DFT results

At the r2SCAN meta-GGA level, orthorhombic VMnAs2 (space group Pnnm, orthorhombic) shows a resistivity times mean free path along worst axis of 25.5 ×10⁻¹⁶ Ω m² and a spin polarisation of current of -33 %.